DFT results

crystal & space group & method & remark & log-log slope of magnetic moment versus volume & bulk modulus [GPa] \\
\hline
Ho3Co11B4 & P6/mmm & DFT (r2SCAN) & 4f moments left out & 1.28 & 183 \\
Al1 Hf2 Mn8 Nb1 & P3m1, no. 156 & DFT (r2SCAN) & - & 1.80 & 87.1 \\
O6 Ru1 Sr2 Ta1 & C2/m, no. 12 & DFT (r2SCAN) & - & 0.02 & 185 \\
Au1 Eu3 & Pnma, no. 62 & DFT (r2SCAN) & - & -0.01 & 24.8 \\
Sm3Ir & Pnma & DFT (r2SCAN) & 4f moments left out & 5.32 & 53.6 \\
As2 Fe2 La1 & I4/mmm, no. 139 & DFT (r2SCAN) & - & 0.63 & 85.8 \\
Ti2Se3 & P21/m & DFT (r2SCAN) & - & 1.68 & 55.6 \\
Co4 Fe1 Ni4 & I4/mmm, no. 139 & DFT (r2SCAN) & - & 0.42 & 218 \\
Al2 Ge1 Mn1 & Cmcm, no. 63 & DFT (r2SCAN) & - & 3.02 & 98.9 \\
Ni1 Pd4 Ti5 & P4/mmm, no. 123 & DFT (r2SCAN) & - & 2.43 & 161 \\
Cu$_3$B$_6$O$_{12}$·H$_2$O & Fdd2, no. 43 & DFT (r2SCAN) & - & 0.00 & 190 \\
Ba2Sr4Ca & C2/m & DFT (r2SCAN) & - & 0.14 & 10.2 \\
Eu3 Ge5 & Cmcm, no. 63 & DFT (r2SCAN) & - & 0.06 & 51.4 \\
WMoFeB2 & Imm2 & DFT (r2SCAN) & - & 3.31 & 299 \\
Mn1 O5 Si1 Zn1 & P$\bar{1}$, no. 2 & r2SCAN+U & - & 0.30 & 115 \\
La3Rh & Pnma & DFT (r2SCAN) & - & 2.96 & 34.5 \\
Co1 Hf1 Pt1 Zn1 & F$\bar{4}$3m, no. 216 & DFT (r2SCAN) & - & 0.91 & 175 \\
V3S4 & P63/m & DFT (r2SCAN) & - & 0.87 & 57.2 \\
Ag6 F12 P1 & R$\bar{3}$, no. 148 & DFT (r2SCAN) & - & 0.01 & 40.3 \\
Co2 Ir1 Ni8 & C2/m, no. 12 & DFT (r2SCAN) & - & 0.67 & 229 \\
B1 Fe1 Y2 & R3m, no. 160 & r2SCAN+rVV10 & - & 1.61 & 59.9 \\
Ba1 In1 Pd1 Sr1 & R3m, no. 160 & r2SCAN+rVV10 & - & -2.39 & 15.2 \\
Ga1 Ru1 Sr2 & R3m, no. 160 & r2SCAN+rVV10 & - & -0.79 & 25.0 \\
C3 Cr2 Yb2 & C2/m, no. 12 & DFT (r2SCAN) & - & 4.62 & 124 \\
CrMoS4 & P-6m2 & r2SCAN+rVV10 & - & 0.64 & 33.1 \\
MgFeSn4 & I4/mcm & DFT (r2SCAN) & - & 1.39 & 56.0 \\
Sc5ZrC4 & C2/m & DFT (r2SCAN) & - & 0.10 & 117 \\
Ba3 O9 Ti2 Y1 & P$\bar{3}$m1, no. 164 & DFT (r2SCAN) & - & -0.06 & 134 \\
In3 N2 Sc9 & P$\bar{3}$m1, no. 164 & DFT (r2SCAN) & - & 0.72 & 90.7 \\
MnFe2AlC & C2/m & DFT (r2SCAN) & - & 1.15 & 145 \\
Al1 La2 Si1 & Amm2, no. 38 & DFT (r2SCAN) & - & 0.20 & 57.3 \\
In1 Mn1 Pd6 & P4/mmm, no. 123 & DFT (r2SCAN) & - & 0.46 & 161 \\